DFT results

compound; space group; functional; result
Sc2LaAlO6; R3, rhombohedral; SevenNet-0 (machine-learned potential); "C44 64.93 GPa; isotropic Poisson ratio (VRH) 0.299; isotropic aggregate V_P 7.239 km/s; shear sound speed (polycrystalline) 3.878 km/s; θ_D from elastic constants 566.9 K"
ordered Sc0.5Ga0.5N; P4/mmm, tetragonal; SevenNet-l3i5 (machine-learned potential); C44 127.7 GPa
ordered GaSe0.75S0.25; P3m1, trigonal; PET-MAD-S 1.6+D3(BJ) (machine-learned potential); C44 10.40 GPa
Mg3P2; P-3m1; PET-OMat-S+D3(BJ) (machine-learned potential); "C44 37.51 GPa; isotropic Poisson ratio (VRH) 0.289; isotropic aggregate V_P 6.864 km/s; shear sound speed (polycrystalline) 3.741 km/s; θ_D from elastic constants 467.8 K"